Simulation summary

We ran LAK on r²SCAN geometries on an O atom (bonded to 3 In and 1 Zn; 2.53 Å from the defect) at interstitial H (charge -1; as a hydroxyl; nearest metals Zn at 2.4 Å, In at 2.6 Å, Ga at 2.6 Å, In at 2.7 Å and In at 2.9 Å) in amorphous In-Ga-Zn oxide (In:Ga:Zn = 3:1:1) (remark: such values missed their lab check; a learned potential made the glass; metals trap two of the electrons, and in HSE06 such forms are almost never as stable as charge +1; includes a lasting rearrangement of the glass) and found that its C_Q(¹⁷O) is -2.10 MHz.
We ran LAK on r²SCAN geometries on an O atom (bonded to 2 In, 1 Ga and 1 Zn; 2.82 Å from the defect) at an O vacancy (charge 0; the missing O was bonded to 2 In and 1 Zn; nearest metals In at 1.7 Å, In at 2.2 Å, Zn at 2.4 Å, In at 3.0 Å and In at 3.1 Å) in amorphous In-Ga-Zn oxide (In:Ga:Zn = 2:1:3) (remark: such values missed their lab check; a learned potential made the glass; the sign means little, as η is near 1) and found that its C_Q(¹⁷O) is -2.65 MHz.